DFT results

1. MgHg6Te7 (space group Cm), neutral Hg interstitial, 42-atom cell, from the pure elements: DFT-HSE06 (remark: doubtful: it includes the strain energy of another functional's geometry) formation energy 1.47 eV
2. Na2RaSnSe4 (space group I-42m): DFT-PBEsol bulk modulus 28 GPa
3. barium metatantalate (BaTa2O6) (space group P4/mmm), Va_O^× center (4-fold site), 36-atom cell, from the pure elements: DFT-r2SCAN formation energy 6.64 eV
4. Ga7PAs6 (space group R3m), neutral Ga vacancy (site 7 of 7), 42-atom cell: DFT-r2SCAN mean outward shift of the defect site's first shell of neighbours -0.224 Å, largest shift of a host atom 0.228 Å
5. Sr2IrN2 (space group I4/mmm): DFT-r2SCAN volume 19.1 Å³/atom
6. InAl2C (space group P63/mmc), (10-10) facet, 5.4 Å film: DFT-r2SCAN surface energy 0.91 J/m2
7. Cu2RhSe4 (space group P2/m), Va_Se^× center (next to 2 Cu, 1 Rh and 1 Se), 28-atom cell, from the pure elements: DFT-r2SCAN formation energy 2.10 eV
8. stannite Cu2HgSiTe4 (space group I-42m), C_Si center, 1 in 4: DFT-r2SCAN substitution energy 3.51 eV
9. Cs2Ni3S4 (space group Fmmm), Va_S^× center, 36-atom cell: DFT-HSE06 mean outward shift of the defect site's first shell of neighbours 0.030 Å, largest shift of a host atom 0.214 Å
10. UIrSi3 (space group I4mm), (100) facet, 6.2 Å film: MACE-MPA-0 (machine-learned potential) surface energy 1.46 J/m2
11. Ru2O5 (space group C2/m), Va_O^× center (site 2 of 3), 28-atom cell, O-rich: MACE-MPA-0 (machine-learned potential) formation energy 2.24 eV
12. Hg2ZnSeTe2 (space group Cm): DFT-r2SCAN shortest distance between two atoms 2.441 Å
13. Ru3Sn7 (space group Im-3m), In_Sn center (7-fold site), 1 in 28: DFT-r2SCAN (remark: doubtful) substitution energy 0.44 eV
14. Ge5Si7 (space group Pm), Va_Ge^× center (site 2 of 5), 24-atom cell, Si-rich: DFT (LDA) (remark: doubtful: it includes the strain energy of another functional's geometry) formation energy 2.87 eV
15. YbPtGe (space group Pnma), (010) facet, 8.7 Å film: DFT-r2SCAN mean distance to the nearest neighbour 2.664 Å, distance between the film's outermost nuclei 6.814 Å, shortest distance between two atoms 2.500 Å
16. La2Ir5Ni5 (space group Pmmm): SevenNet-l3i5 (machine-learned potential) bulk modulus 187 GPa